DFT results

| compound | case | theory | remark | absolute vacuum-level difference between the two surfaces [eV] |
|---|---|---|---|---|
| Pbcn HfO$_{2}$ (010) slab in vacuum (6 cation layers) | Miller indices referred to a 4.9 × 5.7 × 5.2 Å cell, 2 H$_{2}$O adsorbed per 25 Å² surface cell on each side | r2SCAN on r2SCAN+rVV10 geometries | not checked against measurements; it may have no barrier to the lower form; sensitive to the arrangement of H; only metastable | 0.03 |
| antipolar Pbca Hf$_{0.5}$Zr$_{0.5}$O$_{2}$ (100) slab in vacuum (6 cation layers) | orientation given in the axes of a 10.0 × 5.2 × 5.1 Å cell, Hf planes alternating with Zr planes, 1 NH$_{3}$ per surface, in-plane cell area 27 Å² | r2SCAN on r2SCAN+rVV10 geometries | not checked against measurements; sensitive to the arrangement of H | 0.02 |
| unsupported 6-cation-layer slab model of the rutile (P42/mnm) SnO$_{2}$ (100) surface | 2×1 lateral supercell (A = 30 Å²), top and bottom surfaces each carrying 2 NH$_{3}$ | LDA on r2SCAN+rVV10 geometries | not checked against measurements; sensitive to the arrangement of H | 0.02 |